First-principles data

Formula, Case, Method, ⟨d⟩ of the stretching bonds [angstrom], Cartesian harmonic force constant k coupling the two atoms along their bond [eV/Å²], H-bond contact distance between H and O [angstrom]
"hydroxylated α-cristobalite SiO2(101) (single silanols, 4.9 OH/nm²)", "band of the O-H stretch of weakly hydrogen-bonded OH bonded to Si (the higher in wavenumber of 2 such; 3 modes per cell) at the reacting site before the step O-H* + HfCp2Cl2 → O-Hf(C5H5)2Cl* + HCl, 1.6 nm² cell", r²SCAN+rVV10, 0.964, 48.9, 2.55